Computed values

H_O in a-InHfO (In:Hf = 5:1) / r²SCAN (remark: a learned potential made the glass; not checked against measurements; in r2SCAN it would probably ionise first at some sites) / site-to-site spread (SD) of the lowest single-jump barrier, metal-site H to OH, q = +1: 0.33 eV / SD over sites of the lowest one-hop barrier, H moving among the metal atoms, q = +1: 0.44 eV
interstitial H in amorphous In-Sb oxide (In:Sb = 5:1) / DD-PBE0 (remark: a learned potential made the glass; not checked against measurements; only 4 of 12 sites gave a value; a larger cell would probably lower r2SCAN's barrier at most sites) / site-to-site spread (SD) of the lowest single-jump barrier, metal-site H to OH, q = -1: 0.12 eV
oxygen vacancy in amorphous In–Ga–Zn–O (In:Ga:Zn = 2:1:3) / DD-PBE0 (remark: a learned potential made the glass; not checked against measurements) / σ(E_m,min) over sites, single vacancy hop, q = +2: 0.35 eV
H_i defect in amorphous In-Ga-Sn oxide, cation ratio In:Ga:Sn = 1:1:1 / DD-PBE0 (remark: a learned potential made the glass; not checked against measurements; in r2SCAN it would probably ionise first at some sites) / SD over sites of the lowest one-hop barrier, H moving among the metal atoms, q = -1: 0.27 eV
interstitial Cl in amorphous Ga-Zn oxide (Ga:Zn = 1:1) / HSE06 (remark: a learned potential made the glass; not checked against measurements; a lower hop is often missed; one hop doesn't show how mobile it is) / standard deviation over sites of the lowest single-hop barrier for Cl migration, charge -1: 0.67 eV
F_i defect in amorphous In-Ga-Zn oxide, cation ratio In:Ga:Zn = 1:2:1 / HSE06 (remark: a learned potential made the glass; not checked against measurements; a lower hop is often missed; one hop doesn't show how mobile it is) / standard deviation over sites of the lowest single-hop barrier for F migration, charge -1: 0.34 eV
interstitial Cl in amorphous In-Ga-Zn oxide (In:Ga:Zn = 1:3:2) / DD-PBE0 (remark: a learned potential made the glass; not checked against measurements; a lower hop is often missed; one hop doesn't show how mobile it is) / standard deviation over sites of the lowest single-hop barrier for Cl migration, charge -1: 0.70 eV
F on O's site in amorphous InGaZnO4 of low density (5.53 g/cm³) / DD-PBE0 (remark: a learned potential made the glass; not checked against measurements; a lower hop is often missed; one hop doesn't show how mobile it is; the sites that gave a value needn't be typical) / standard deviation over sites of the lowest single-hop barrier for F migration, charge +1: 0.59 eV
interstitial O in amorphous In-Ga oxide (In:Ga = 1:1) / DD-PBE0 (remark: a learned potential made the glass; not checked against measurements; it may sooner change its charge at most sites; a lower hop is often missed) / standard deviation over sites of the lowest single-hop barrier (charge 0, the O-O bond passes to another pair of O): 0.27 eV
O_i defect in amorphous In-Ga-Zn oxide, cation ratio In:Ga:Zn = 1:1:4 / HSE06 (remark: a learned potential made the glass; not checked against measurements; it may sooner change its charge at some sites; a lower hop is often missed) / standard deviation over sites of the lowest single-hop barrier (charge -2, the spare oxide ion moves on): 0.23 eV
H interstitial in amorphous In-W-O (In:W = 5:1) / HISS (remark: a learned potential made the glass; not checked against measurements) / std. dev. over sites of the lowest single-hop barrier for the proton to move to another O, charge +1: 0.40 eV
an O vacancy holding one H in amorphous In-W-Zn oxide (In:W:Zn = 3:1:2) / HSE06 (remark: a learned potential made the glass; not checked against measurements) / site-to-site spread (SD) of the lowest single-jump barrier, metal-site H to OH, q = +1: 0.22 eV / SD over sites of the lowest one-hop barrier, H moving among the metal atoms, q = +1: 0.39 eV
O-vacancy defect in an a-Ga-Sn-O film composition of Ga:Sn = 1:1 (atomic) / r²SCAN (remark: a learned potential made the glass; not checked against measurements) / σ(E_m,min) over sites, single vacancy hop, q = +2: 0.34 eV
an O vacancy in amorphous In-Sn oxide (In:Sn = 1:1) / DD-PBE0 (remark: a learned potential made the glass; not checked against measurements) / σ(E_m,min) over sites, single vacancy hop, q = +2: 0.26 eV
H interstitial in amorphous In-Ge-O (In:Ge = 5:1) / HSE06 (relaxed in HSE06) (remark: a learned potential made the glass; not checked against measurements; only 5 of 18 sites gave a value; in r2SCAN it would probably ionise first at some sites) / site-to-site spread (SD) of the lowest single-jump barrier, metal-site H to OH, q = -1: 0.27 eV
H_O in a-InMgO (In:Mg = 5:1) / HSE06 (relaxed in HSE06) (remark: a learned potential made the glass; not checked against measurements; in r2SCAN it would probably ionise first at some sites) / SD over sites of the lowest one-hop barrier, H moving among the metal atoms, q = +1: 0.54 eV
Cl_i defect in amorphous In-Ga-Zn oxide, cation ratio In:Ga:Zn = 2:1:1 / r²SCAN (remark: a learned potential made the glass; not checked against measurements; a lower hop is often missed; one hop doesn't show how mobile it is; the sites that gave a value needn't be typical) / standard deviation over sites of the lowest single-hop barrier for Cl migration, charge -1: 0.50 eV
oxygen vacancy in amorphous Al–Sn–Zn–O (Al:Sn:Zn = 1:2:4) / HISS (remark: a learned potential made the glass; not checked against measurements; in r2SCAN it would probably ionise first at most sites; a larger cell would probably lower r2SCAN's barrier at some sites) / σ(E_m,min) over sites, single vacancy hop, q = 0: 0.60 eV
fluorine incorporated in place of oxygen in an amorphous In-Zn-O network (In-to-Zn ratio of 1 to 2) / DD-PBE0 (remark: a learned potential made the glass; not checked against measurements; a lower hop is often missed; one hop doesn't show how mobile it is) / standard deviation over sites of the lowest single-hop barrier for F migration, charge +1: 0.70 eV
H_i defect in amorphous In-Hf-Zn oxide, cation ratio In:Hf:Zn = 3:1:2 / HSE06 (remark: a learned potential made the glass; not checked against measurements; in r2SCAN it would probably ionise first at some sites) / SD over sites of the lowest one-hop barrier, H moving among the metal atoms, q = -1: 0.30 eV / site-to-site spread (SD) of the lowest single-jump barrier, metal-site H to OH, q = -1: 0.47 eV